Compound & Symmetry & System & Theory & Remark & Result \\
\hline
MgSe2O5 & Pbcn & F on O's site, site 8d at 0.19 0.21 0.16 & HSE06 & - & charge-state transition level (0/+1) referenced to the VBM 2.21 eV; charge-state transition level (0/+1) under the CBM 2.18 eV; charge-state transition level (-1/0) referenced to the VBM 2.73 eV; charge-state transition level (-1/0) under the CBM 1.67 eV \\
rutile germanium dioxide & - & vacancy on the Ge sublattice complexed with a Sb atom occupying a Ge lattice site & r²SCAN & the host may rearrange around Sb_Ge–v_Ge(0) & charge-state transition level (-2/0) referenced to the VBM 0.46 eV \\